First-principles data

DFT-PBE predicts that a Ga substitutional on Si (4-fold site) in Si2CGe [P3m1, no. 156] (substitution level 1/18) (remark: doubtful: it includes the strain energy of another functional's geometry) has a substitution energy of -0.02 eV.